First-principles data

AgInSSe in R3m, bismuth-on-sulfur substitution (BiS), 1 in every 7 substituted / SevenNet-l3i5 (machine-learned potential) / ΔE_sub: 1.2 eV
ordered Cs0.25Rb0.75H in Pm-3m, sodium-on-cesium substitution (NaCs), 1 in every 4 substituted / PBEsol / ΔE_sub: 0.2 eV
MoN in P6_3/mmc, tungsten-on-molybdenum substitution (WMo) (site 2 of 2), 1 in every 16 substituted / PET-OMAD-S (machine-learned potential) / ΔE_sub: 0.6 eV
Al2Se3 in Cc, I substituting for Se (site 1 of 3), 1 in 18 / PBEsol+D3(BJ) (remark: doubtful: it includes the strain energy of another functional's geometry) / ΔE_sub: 1.3 eV
ordered Sn0.1875Si0.3125Ge0.5 in Pmm2, antimony-on-silicon substitution (SbSi) (site 3 of 4), 1 in every 10 substituted / PBE (remark: doubtful) / ΔE_sub: 0.4 eV
Ti3C2Si in P63/mmc, Ge substituting for Si, 1 in 8 / SevenNet-l3i5 (machine-learned potential) / ΔE_sub: -0.1 eV
γ-Mg2SiO4, indium-on-silicon substitution (InSi), 1 in every 4 substituted / SevenNet-0 (machine-learned potential) / ΔE_sub: 5.7 eV
CSi3 in P3m1, arsenic-on-carbon substitution (AsC) (site 1 of 2), 1 in every 8 substituted / MACE-MPA-0 (machine-learned potential) / ΔE_sub: 0.1 eV
ScBi2GaO6 in R3, Ge substituting for Bi (site 1 of 2), 1 in 8 / PBEsol / ΔE_sub: 1.2 eV
wurtzite GaN in P63mc, C substituting for N, 1 in 18 / SevenNet-0+D3(BJ) (machine-learned potential) / ΔE_sub: 3.0 eV
cubic LuCu5, palladium-on-copper substitution (PdCu) (16-fold site), 1 in every 20 substituted / MACE-MPA-0 (machine-learned potential) / ΔE_sub: -1.1 eV
Li2ZnCl4 in I4_1/amd, sulfur-on-chlorine substitution (SCl), 1 in every 16 substituted / SevenNet-l3i5 (machine-learned potential) / ΔE_sub: 2.7 eV